Within vdW-DF3-opt2, 1T-HfSe2 (P-3m1) is found to have a net magnetic moment of 0.00 μB per atom.
Within DFT (r2SCAN), NiZr2N2 (I4/mmm) is found to have a net magnetic moment of 0.00 μB per atom.
Within DFT (r2SCAN), trigonal Al4Fe3Mn2 (P-3m1, #164) is found to have a net magnetic moment of 1.50 μB per atom.
tetragonal HfSiTa (I4/mmm, #139) was studied in DFT (r2SCAN), where its net magnetic moment equals 0.00 μB per atom.
Within DFT (r2SCAN), triclinic Ba8Cu8O19 (P1, #1) (remark: the magnetic order is undecided) is found to have a net magnetic moment of 0.06 μB per atom.
Within DFT (r2SCAN), tetragonal Gd2Hg (I4/mmm, #139) is found to have a net magnetic moment of 5.38 μB per atom.
Within r2SCAN+rVV10, wolframite-type InO4Ta is found to have a net magnetic moment of 0.00 μB per atom.
wurtzite ZnTe (P63mc) was studied in hybrid DFT (HSE06), where its net magnetic moment equals 0.00 μB per atom.
Within r2SCAN+rVV10, monoclinic Se2SiSr2Te2 (P21/m, #11) is found to have a net magnetic moment of 0.00 μB per atom.
rhombohedral CdIn4P4S (R3m, #160) was studied in r2SCAN+rVV10, where its net magnetic moment equals 0.00 μB per atom.
Within HSEsol, triclinic Be6Cd23GeSe30 (P1, #1) is found to have a net magnetic moment of 0.00 μB per atom.
Within hybrid DFT (HSE06), rhombohedral GeInTe (R-3m, #166) is found to have a net magnetic moment of 0.00 μB per atom.
Within DFT (r2SCAN), orthorhombic Cu5Ga7La (Imm2, #44) is found to have a net magnetic moment of 0.00 μB per atom.
Within DFT (r2SCAN), La2OSeF2 (R-3m) is found to have a net magnetic moment of 0.00 μB per atom.
Within r2SCAN+D4, trigonal BiGeTe3 (P-31m, #162) is found to have a net magnetic moment of 0.00 μB per atom.
Co2GaAl (P4/mmm) was studied in DFT (r2SCAN), where its net magnetic moment equals 0.00 μB per atom.
orthorhombic BaPd3Sn (Imma, #74) was studied in r2SCAN+rVV10, where its net magnetic moment equals 0.00 μB per atom.
Within DFT (r2SCAN), tetragonal NbO32V8Y7 (I-4, #82) is found to have a net magnetic moment of 0.00 μB per atom.
Within DFT (r2SCAN), Ba4Hf3O10 (I4/mmm) is found to have a net magnetic moment of 0.00 μB per atom.
Within HSEsol, Rb16K7CuRh8Cl48 (Cm) is found to have a net magnetic moment of 0.00 μB per atom.
Within r2SCAN+rVV10, tetragonal K2SnSrTe4 (I-42m, #121) is found to have a net magnetic moment of 0.00 μB per atom.
Within r2SCAN+rVV10, tetragonal Cl2HRb (I4/mcm, #140) is found to have a net magnetic moment of 0.00 μB per atom.
Within DFT (r2SCAN), Y10RhAl3 (P63/mmc) is found to have a net magnetic moment of 0.00 μB per atom.
Within r2SCAN+rVV10, tetragonal GaYZr2 (P4/mmm, #123) is found to have a net magnetic moment of 0.00 μB per atom.
hexagonal Co2SbTe (P-6m2, #187) was studied in r2SCAN+rVV10, where its net magnetic moment equals 0.66 μB per atom.
Within DFT (r2SCAN), cubic O54RuZr26 (Fm-3m, #225) is found to have a net magnetic moment of 0.00 μB per atom.
rhombohedral BaO8P2Sr2 (R3m, #160) was studied in hybrid DFT (HSE06), where its net magnetic moment equals 0.00 μB per atom.
Within r2SCAN+rVV10, cotunnite-type Br2Pb is found to have a net magnetic moment of 0.00 μB per atom.
rhombohedral Fe7Nb2Ta4 (R-3m, #166) was studied in DFT (r2SCAN), where its net magnetic moment equals 0.00 μB per atom.
monoclinic O28OsSc8Si7 (Cm, #8) was studied in r2SCAN0, where its net magnetic moment equals 0.00 μB per atom.
orthorhombic N2NbSc (Pnma, #62) was studied in DFT (r2SCAN), where its net magnetic moment equals 0.00 μB per atom.
Within hybrid DFT (HSE06), rhombohedral O32Sc15YZn8 (R-3m, #166) is found to have a net magnetic moment of 0.00 μB per atom.